HISS run on Ga on Si's site near the interface of amorphous SiO2 on amorphous InGaZnO4 (model 2), 2.8 Å into the amorphous SiO2 from interface 1, at a site bonded to 4 O (remark: one site in one model; shallow levels aren't counted; a charge that is stable in HSE06 wasn't tried in r2SCAN) finished: stable defect charge at EF − EV = 0, with EV that of a-InGaZnO4 = 1 e, equilibrium defect charge in the n-type limit, EF = EC of amorphous InGaZnO4 = -1 e